## Rb2NaInCl6 (Fm-3m)
revTPSS results
strong-absorption onset (α = 10 μm⁻¹): 4.605 eV
spectral reflectance at 589 nm: 7.538 %
refractive index n (λ = 589 nm): 1.757
589 nm extinction coefficient: 0.000
refractive index n (λ = 193 nm): 2.388
193 nm extinction coefficient: 0.373